DFT results

| compound | space group | case | method | electronic density of states near the Fermi level (within about 0.4 eV) [states/eV per atom] |
|---|---|---|---|---|
| Zn3Mo | Pm-3m, cubic | neutral Zn-site vacancy (VZn), 32-atom cell | r²SCAN+SOC | 0.245 |
| 1T-NbS2 | - | Ge incorporated on the S sublattice (GeS), 1 in 18 | r2SCAN meta-GGA | 0.502 |
| Nb2CSe2 | - | P substituting for C in a sheet, 1 in 9 | r²SCAN+SOC | 0.217 |
| In2La3Ba | Pmc2_1, orthorhombic | Pb incorporated on the In sublattice (PbIn) (10-fold site), 1 in 8 | SCAN | 0.979 |